Calculated properties

* Pt₅Ba (space group P6/mmm): DFT (PBE) N(E) within ~0.2 eV of EF 0.658 states/eV per atom
* CrB-type YSi: LAK N(E) within ~0.2 eV of EF 0.446 states/eV per atom, avg. Fermi velocity vF 5.011 10⁵ m/s
* TlSr (space group Pm3̄m): PW91 N(E) within ~0.2 eV of EF 0.589 states/eV per atom, avg. Fermi velocity vF 7.717 10⁵ m/s
* Cu₂Ni₂RhCo (space group Pmm2): DFT (PBE) N(E) within ~0.2 eV of EF 1.236 states/eV per atom, spin polarization P close to the Fermi level -57.82 %, highest spin moment of any atom 1.747 μ_B
* YTiO3 (space group Pm-3m): PBE+U N(E) within ~0.2 eV of EF 0.430 states/eV per atom
* NbTaCN (space group P3m1), +2.4% uniaxial deformation along [0001], cell otherwise fixed: r2SCAN meta-GGA N(E) within ~0.2 eV of EF 0.527 states/eV per atom, avg. Fermi velocity vF 3.709 10⁵ m/s, strain energy 15.62 meV per atom, axial stress under uniaxial loading (tensile positive) 18.28 GPa
* PtTiSe₂Te₂ (space group Pm): PBE+D3(BJ) (remark: doubtful) N(E) within ~0.2 eV of EF 0.206 states/eV per atom
* W₄Ta (space group Fmmm): TPSS N(E) within ~0.2 eV of EF 0.396 states/eV per atom
* CuW (space group P4/mmm): WC+SOC N(E) within ~0.2 eV of EF 0.808 states/eV per atom, avg. Fermi velocity vF 4.752 10⁵ m/s
* FePtNi2 (space group Pmm2): optB86b-vdW N(E) within ~0.2 eV of EF 0.885 states/eV per atom, spin polarization P close to the Fermi level -59.19 %, highest spin moment of any atom 3.021 μ_B
* Cu₂InKO₄ (space group Amm2): revTPSS N(E) within ~0.2 eV of EF 0.339 states/eV per atom
* MoTiGe₂Si₂ (space group C2), biaxially strained by +2.4% in the (100) plane: r²SCAN+rVV10 N(E) within ~0.2 eV of EF 0.393 states/eV per atom
* ZrTiP2Br2, sheet: DFT (PBEsol) (remark: doubtful) N(E) within ~0.2 eV of EF 0.334 states/eV per atom
* WSe₃ (space group Pm3̄m): r2SCAN meta-GGA N(E) within ~0.2 eV of EF 0.661 states/eV per atom, avg. Fermi velocity vF 5.911 10⁵ m/s, G_Hill 33.26 GPa, Hill Young's modulus EH 88.07 GPa, C11 178.0 GPa, C12 36.07 GPa
* Si₇C (space group Amm2), biaxially strained by -3.6% in the (001) plane: DFT (PBEsol) N(E) within ~0.2 eV of EF 0.114 states/eV per atom
* SnZrTe₄, two-dimensional (2D) nanosheet, +2% equibiaxial in-plane strain: revPBE (remark: doubtful) N(E) within ~0.2 eV of EF 0.364 states/eV per atom
* RuTiBa₂O₆ (space group Pmm2): DFT (PBEsol) N(E) within ~0.2 eV of EF 0.393 states/eV per atom, spin polarization P close to the Fermi level 9.36 %, highest spin moment of any atom 0.196 μ_B
* AlCo (space group R3̄m): r²SCAN+rVV10 N(E) within ~0.2 eV of EF 0.615 states/eV per atom, avg. Fermi velocity vF 3.518 10⁵ m/s, spin polarization P close to the Fermi level -48.94 %, highest spin moment of any atom 1.787 μ_B
* NaTl-type AlLi: DFT (PBE) N(E) within ~0.2 eV of EF 0.179 states/eV per atom, avg. Fermi velocity vF 5.534 10⁵ m/s
* Ni4SiGe3 (space group Pm): DFT (PBEsol) N(E) within ~0.2 eV of EF 0.269 states/eV per atom
* NiMn₂CoFe₄ (space group R3m): DFT-LDA N(E) within ~0.2 eV of EF 1.633 states/eV per atom, spin polarization P close to the Fermi level 10.69 %, highest spin moment of any atom 2.063 μ_B
* Pb₄SnGe₅ (space group Imm2): DFT-LDA N(E) within ~0.2 eV of EF 0.148 states/eV per atom
* NbHf₂C₂N (space group P3m1): AM05 N(E) within ~0.2 eV of EF 0.265 states/eV per atom
* Pt2Pd3Ge2Si3 (space group P3m1): WC N(E) within ~0.2 eV of EF 0.401 states/eV per atom